DFT results

We ran DFT (PBE) on the (100) surface plane of MoTi (Cmmm) (7.9 Å film) and found that its electronic density of states near the Fermi level (within about 0.2 eV) is 1.288 states/eV per atom.
We ran DFT (PBEsol) on the (010) surface of Fe3CoPdNi (Amm2) (3.6 Å film) and found that its electronic density of states near the Fermi level (within about 0.2 eV) is 1.089 states/eV per atom, its spin polarization near the Fermi level is -64.04 % and its largest single-site spin moment (m_max) is 2.908 μ_B.
When a film, in (110) orientation, of columbium (about 9 Å thick, with Ag for the outermost Nb) is calculated with DFT (PBE), the electronic density of states near the Fermi level (within about 0.2 eV) is 1.037 states/eV per atom.
We ran DFT (PBEsol) on the (11-20) surface of ZrTaC2 (R-3m) (6.4 Å film) and found that its electronic density of states near the Fermi level (within about 0.2 eV) is 0.447 states/eV per atom.
We ran DFT (PBEsol) on the (110) surface of Ru (Fm-3m) (8.1 Å film) and found that its electronic density of states near the Fermi level (within about 0.2 eV) is 1.248 states/eV per atom.
When the (001) surface plane of α-tungsten silicide (7.9 Å film) is calculated with DFT-LDA, the electronic density of states near the Fermi level (within about 0.2 eV) is 0.602 states/eV per atom.
We ran DFT (PBE) on BiCuTeSe (Pmc2_1) (remark: doubtful) and found that its electronic density of states near the Fermi level (within about 0.2 eV) is 0.093 states/eV per atom.
We ran SCAN on the (100) surface of D022-TiGa3 (I4/mmm) (3.8 Å film) and found that its electronic density of states near the Fermi level (within about 0.2 eV) is 0.782 states/eV per atom.
We ran optB86b-vdW on PtIrGeSi (Pmc2_1) and found that its electronic density of states near the Fermi level (within about 0.2 eV) is 0.149 states/eV per atom.
When a sheet of Sn3Ge3H2 is calculated with DFT (PBEsol), the electronic density of states near the Fermi level (within about 0.2 eV) is 0.050 states/eV per atom.
When the (010) surface plane of CdLa2Si (Amm2) (4.5 Å film) is calculated with DFT-LDA, the electronic density of states near the Fermi level (within about 0.2 eV) is 1.170 states/eV per atom.
We ran DFT-LDA on the (11-20) surface plane of NiFeSi4 (R-3m) (3.8 Å film) (remark: doubtful) and found that its electronic density of states near the Fermi level (within about 0.2 eV) is 0.482 states/eV per atom.